Calculated properties

| formula | space group | case | functional | result |
|---|---|---|---|---|
| BiGaTeO6 | P312 | Ga on Bi's site | r2SCAN with HSE06 band edges | transition level above valence band (0/-1) 2.74 eV; transition level below conduction band (0/-1) 0.85 eV |
| BiMg₂O₂(PO₄) | Pnma, No. 62 | vanadium incorporated on the Mg sublattice, site 4c at 0.41 0.25 0.8 | hybrid DFT (HSE06) | transition level above valence band (+3/+2) 0.96 eV; transition level below conduction band (+3/+2) 4.12 eV; transition level above valence band (+2/+1) 1.76 eV; transition level below conduction band (+2/+1) 3.32 eV; transition level above valence band (+1/0) 3.28 eV; transition level below conduction band (+1/0) 1.80 eV |